DFT results

Crystal & Case & Method & Remark & Number of delocalized host-band carriers per dopant atom \\
\hline
O-doped AlP (F-43m, 7.6×10²⁰ cm⁻³, 3.12% of P sites substituted) & periodic array of neutral dopants, at the undoped r2SCAN lattice, site symmetry 3m, no spin-orbit coupling & LAK on r2SCAN geometries & not checked against measurements; one dopant per cell can't show mixed charge states & 0.00 \\
2H-phase WSe$_2$ (P63/mmc) with 6.25% substitution of O for Se (dopant density 2.0×10²¹ cm⁻³) & bulk layered crystal, periodic array of neutral dopants, at the undoped r2SCAN+rVV10 lattice, no spin-orbit coupling & TASK on r2SCAN+rVV10 geometries & not checked against measurements & 0.00 \\
SnO$_2$ (P42/mnm) heavily doped with Mn to 1.1×10²¹ cm⁻³ (4.17% substitution of Sn) & periodic array of neutral dopants, at the undoped r2SCAN lattice, no spin-orbit coupling & TASK on r2SCAN geometries & not checked against measurements; one dopant per cell can't show mixed charge states & 0.00 \\
4H-SiC (P63mc) with Mg on 2.78% of the Si sites (1.3×10²¹ cm⁻³) & periodic array of neutral dopants, site beside 4 C (quasi-cubic), at the undoped r2SCAN lattice, site symmetry 3m, no spin-orbit coupling & HSE06 on r2SCAN geometries & not checked against measurements; another form is close in energy, and other methods may prefer it; one dopant per cell can't show mixed charge states & 0.00 \\